DFT results

r²SCAN+rVV10 run on bare amorphous Al2O3, surface O atom (bonded to 3 Al, and to Ga of the adsorbate; 0.5 Å below the adsorbate-free surface's top heavy atom) beside reacted GaMe3 (split into C2H6Ga (on O) and CH3 (on Al)), coverage 0.90 per nm² (remark: one small patch, and a learned potential made the glass; other products may be lower) finished: shortest O–Al bond = 1.82 Å, longest O–Al bond = 1.96 Å, O(surface)-Ga(adsorbate) bond distance = 2.23 Å